Computed values

| formula | symmetry | theory | result |
|---|---|---|---|
| Sr2CoN2 | I4/mmm | r²SCAN | electron density of states mass 7.8 m_e; effective density of conduction states at 300 K 5.5e+20 per cm³; distance to the next conduction band of its spin 0.87 eV; hole mass 1.1 m_e; hole density of states mass 2.7 m_e; effective density of valence states at 300 K 1.1e+20 per cm³ |
| U2CeCs3Te6 | C2/m | r2SCAN+rVV10 | electron density of states mass 1.1 m_e; effective density of conduction states at 300 K 2.7e+19 per cm³; distance to the next conduction band of its spin 0.05 eV; distance to the conduction bottom of the other spin 0.30 eV; hole mass 12 m_e; hole density of states mass 12 m_e |
| C16H24N6O6S2 | P-1 | r2SCAN+rVV10 | electron density of states mass 3.9 m_e; effective density of conduction states at 300 K 2e+20 per cm³; distance to the next conduction band 0.25 eV; hole mass 8.9 m_e; hole density of states mass 9.1 m_e; effective density of valence states at 300 K 6.8e+20 per cm³ |
| Tl4MnPu3O12 | Im-3m | r²SCAN | electron density of states mass 7.3 m_e; effective density of conduction states at 300 K 5e+20 per cm³; distance to the next conduction band of its spin 0.00 eV; distance to the conduction bottom of the other spin 1.17 eV; hole mass 1.4 m_e; hole density of states mass 1.3 m_e |
| AsTe2 | P2_1 | r2SCAN+rVV10 | electron density of states mass 0.85 m_e; effective density of conduction states at 300 K 2e+19 per cm³; distance to the next conduction band 0.59 eV; hole mass 0.83 m_e; hole density of states mass 2.3 m_e; effective density of valence states at 300 K 8.5e+19 per cm³ |
| beta-K2Te2 | - | r2SCAN+rVV10 | electron density of states mass 0.44 m_e; effective density of conduction states at 300 K 7.4e+18 per cm³; distance to the next conduction band 1.12 eV; hole mass 1.2 m_e; hole density of states mass 1.9 m_e; effective density of valence states at 300 K 6.8e+19 per cm³ |
| MnSr2O3F | P4/nmm | r2SCAN+U | electron density of states mass 2.8 m_e; effective density of conduction states at 300 K 1.2e+20 per cm³; distance to the next conduction band of its spin 0.00 eV; hole mass 7.9 m_e; hole density of states mass 8.9 m_e; effective density of valence states at 300 K 6.6e+20 per cm³ |
| C7H11KO9S | P-1 | r2SCAN+rVV10 | electron density of states mass 13 m_e; effective density of conduction states at 300 K 1.2e+21 per cm³; distance to the next conduction band 0.05 eV; hole mass 16 m_e; hole density of states mass 11 m_e; effective density of valence states at 300 K 9.2e+20 per cm³ |
| Mo3InMgLiO12 | P-1 | r²SCAN | electron density of states mass 5.0 m_e; effective density of conduction states at 300 K 2.8e+20 per cm³; distance to the next conduction band 0.02 eV; hole mass 25 m_e; hole density of states mass 14 m_e; effective density of valence states at 300 K 1.3e+21 per cm³ |
| PuNa2RbBr6 | R3 | r2SCAN+rVV10 | electron density of states mass 22 m_e; effective density of conduction states at 300 K 2.6e+21 per cm³; distance to the next conduction band of its spin 0.01 eV; distance to the conduction bottom of the other spin 1.68 eV; hole density of states mass 22 m_e; effective density of valence states at 300 K 2.5e+21 per cm³ |
| Pt2MnO6 | P-31m | r²SCAN | electron density of states mass 1.1 m_e; effective density of conduction states at 300 K 3.1e+19 per cm³; distance to the next conduction band of its spin 0.44 eV; hole mass 3.4 m_e; hole density of states mass 8.4 m_e; effective density of valence states at 300 K 6.1e+20 per cm³ |
| Rb2ErPuTe4 | P2/m | r2SCAN+rVV10 | electron density of states mass 11 m_e; effective density of conduction states at 300 K 8.6e+20 per cm³; distance to the next conduction band of its spin 0.00 eV; hole mass 1.2 m_e; hole density of states mass 1.2 m_e; effective density of valence states at 300 K 3.4e+19 per cm³ |